Computed values

Task: estimate the r²SCAN result for LaFeTeO6 in P-31c.
Answer: bulk modulus 140 GPa

Task: estimate the r²SCAN result for InOsO4 in P2/c.
Answer: formation energy -1.38 eV/atom